Calculated properties

We ran MACE-MPA-0 (machine-learned potential) on SnSi5Ge6 (Cm, No. 8) and found that its ΔEf is 0.05 eV/atom. When LiAg3O2 (Pn-3m, No. 224) is calculated with r2SCAN+rVV10 (remark: doubtful: it includes the strain energy of another functional's geometry), the ΔEf is -0.31 eV/atom. We ran DFT (PBE) on CdCuSn2O6 (R3) and found that its ΔEf is -1.20 eV/atom. When RuCo2NiSi8 (P4/mmm, No. 123) is calculated with SCAN (remark: doubtful: it includes the strain energy of another functional's geometry), the ΔEf is -0.38 eV/atom. When Co2PdSi6 (I4/mmm) is calculated with DFT (PBE), the ΔEf is -0.40 eV/atom. When TaP (P-6m2) is calculated with WC, the ΔEf is -1.01 eV/atom. We ran r2SCAN+rVV10 on Sn3ZnO4 (Pmm2, No. 25) (remark: doubtful: it includes the strain energy of another functional's geometry) and found that its ΔEf is -1.41 eV/atom. We ran AM05 on Pb4S3Te (Cm) (remark: doubtful: it includes the strain energy of another functional's geometry) and found that its ΔEf is -0.34 eV/atom. We ran r2SCAN+D3(BJ)+SOC on ZrTa2N3 (I4/mmm, No. 139) (remark: doubtful: it includes the strain energy of another functional's geometry) and found that its ΔEf is -1.34 eV/atom. We ran SevenNet-0 (machine-learned potential) on CeGa2Al2 (I4/mmm, No. 139) and found that its ΔEf is -0.44 eV/atom. We ran MACE-MPA-0 (machine-learned potential) on Sc2InGaO6 (R3, No. 146) (R3 ordering, 12% unlike pairs) and found that its ΔEf is -2.74 eV/atom. We ran SevenNet-l3i5+D3(BJ) (machine-learned potential) on HfO2 (I41/amd) and found that its ΔEf is -3.20 eV/atom. When HfO2 (phase not stated) is measured, the formation enthalpy is -273.6 kcal/mol (298.15 K, combustion calorimetry).